First-principles data

When titanium-site gold in 1T-TiS2 (1 out of 9) is calculated with rev-vdW-DF2 (remark: doubtful: it includes the strain energy of another functional's geometry), the substitutional energy is 5.46 eV.